{"compound": "rhombohedral Nb₄VO₅", "space_group": "#166", "method": "r2SCAN+U", "remark": "the magnetic order is undecided", "maximum on-site magnetic moment [μ_B]": 1.88, "Js [T]": 0.07, "absolute DOS spin polarization at EF [%]": 8, "FM stabilisation energy against the most favourable competing order [meV per magnetic atom]": -153}
{"compound": "cubic YRu₂Sb", "space_group": "#225", "method": "r2SCAN meta-GGA", "bulk modulus B0 [GPa]": 171}
{"compound": "tetragonal NaInBr₂", "space_group": "#141", "method": "r2SCAN with independent particles and HSE06's gap, at 589 nm", "birefringence at 589 nm (if below the direct band gap)": 0.447, "sub-direct-gap refractive index n(589 nm)": 2.46}
{"compound": "rhombohedral InMoO₃", "space_group": "#161", "system": "temperature: 300", "method": "Boltzmann equation in r2SCAN+U", "remark": "without scattering by spins", "κl,avg at T = 300 K from r²SCAN+U [W/(m K)]": 19.3, "lowest directional κL at 300 K (r2SCAN+U, phonon BTE) [W/(m K)]": 19.21, "κ_lat anisotropy ratio (max/min) at 300 K from BTE calculations using r2SCAN with a Hubbard U correction": 1.00}